Calculated properties

compound; symmetry; case; method; theoretical minimum direct energy gap [eV]; experiment
wurtzite AlSb; P6_3mc, #186; ε_biax = +1.5% in the (0001) plane; HSE06@PBE; 1.395; unstrained AlSb (F-43m): smallest direct gap 2.22 eV (300 K, optical)